{"compound": "lanthanum scandium telluride (LaScTe2)", "space_group": "No. 160", "method": "r²SCAN+rVV10", "elastic constant C11 [GPa]": 95.1, "elastic constant C12 [GPa]": 36.6, "elastic constant C13 [GPa]": 52.1, "elastic constant C33 [GPa]": 97.2, "elastic constant C44 [GPa]": 53.5, "elastic constant C14 [GPa]": -8.0}
{"compound": "Rb-Pt-Cd compound Rb2Pt2Cd", "space_group": "No. 166", "method": "r²SCAN+rVV10", "wavelength of the reflectance dip [nm]": 390, "R at the reflectance dip [%]": 24}